We ran HSE on the cesium thallium zirconium fluoride CsTlZrF8 in C2/c and found that its calculated least direct gap is 4.75 eV, its calculated band gap with spin-orbit coupling is 4.76 eV, its density is 6.06 g/cm³ and its energy above competing phases is 39 meV/atom.